Computed values

Calculations on AlGa3P3As [Cm] with DFT-r2SCAN yield an εs of 11.3. Calculations on KTl2Bi3S6 (potassium thallium bismuth sulfide) [C2/m] with DFT-PBEsol (remark: doubtful: it relaxed to a cell whose proportions differ from the given one's by over 8%) yield an εs of 61.3. Calculations on In2ScAlO6 (indium scandium aluminum oxide) [R3] with DFT-PBEsol yield an εs of 14.4. Calculations on YScInN3 (yttrium scandium indium nitride) [P2/m] with DFT-PBEsol (remark: doubtful) yield an εs of 86.9. Calculations on BaSbO2Cl [Cmcm] with DFT-PBEsol yield an εs of 11.2. With DFT-PBE, we obtain for YGaAlN3 (yttrium gallium aluminum nitride) [Cm] an εs of 13.6. With DFT-PBE, we obtain for Sn2SiGeO8 [Immm] (remark: doubtful) an εs of 14.4. Calculations on MgZnTe2 (magnesium zinc telluride) [Cm] with DFT-PBEsol (remark: doubtful) yield an εs of 9.8. Calculations on luzonite Ga3AlAs4 with DFT-PBEsol (remark: doubtful) yield an εs of 15.4. Calculations on SnGe2O6 [C2] with DFT-PBEsol yield an εs of 7.1. Calculations on Al5PAs4 [I-4] with DFT-PBEsol yield an εs of 11.3. Calculations on SiC2N4 [Pn-3m] with DFT-PBE yield an εs of 4.6. Calculations on MgNa4Te2BrCl [I4mm] with DFT-PBE (remark: doubtful) yield an εs of 15.0. Calculations on ScPb2NbO6 [Amm2] with DFT-PBE yield an εs of 43.2. With DFT-PBEsol, we obtain for NbPO5 [P4/nmm] an εs of 11.9. Calculations on Al2PAs [Pmc2_1] with DFT-PBEsol yield an εs of 11.1. Calculations on YInV2O8 (yttrium indium vanadium oxide) [I-4] with DFT-PBEsol yield an εs of 18.5. Calculations on Lu2AlGaO6 (lutetium aluminum gallium oxide) [R3] with DFT-PBEsol yield an εs of 14.8. Calculations on NbTaScYO8 [P2] with DFT-PBEsol yield an εs of 29.2. With DFT-PBE, we obtain for NbAu3SeS3 [R3m] (remark: doubtful) an εs of 8.2. With DFT-PBEsol, we obtain for K2BrCl [P4/mmm] an εs of 5.7. Calculations on ScYO3 (scandium yttrium oxide) [Cm] with DFT-r2SCAN yield an εs of 34.9. In the lab, ScYO3 (amorphous) shows a static permittivity of 17 (film). Calculations on MgSiO3 [C2/m] with DFT-PBE yield an εs of 14.4. Measurements on MgSiO3 (phase not stated) find a static permittivity of 6 (ceramic, at 1 MHz). Calculations on InAl3P4 (indium aluminum phosphide) [Cm] with DFT-PBE yield an εs of 11.2.